DFT results

gaseous Mo(PH3), name: (phosphine)molybdenum | ωB97X-D3(BJ) (remark: a species has a lower, rearranged form) | d(Mo–P) 2.664 Å